Computed values

Calculations on the band of the Hf-O stretch of OH bonded to Hf and O (mixed with the skeletal bend at O bonded to Hf and O; one mode per cell) at the reacting site after the step O-HfCl3* + H2O2 → O-HfCl2(OOH)* + HCl (earlier: HfCl4 binds at O-H and loses Cl as HCl) on SiO₂(101) (α-cristobalite, 4.9 single silanols/nm²) (slab model with a cell area of 1.6 nm²) with rev-vdW-DF2 (remark: not checked against measurements; the product may have lower forms; less sure, as it couples to atoms that were held) yield a per-cell infrared absorption intensity for light polarized normal to the surface of 1.7 km/mol.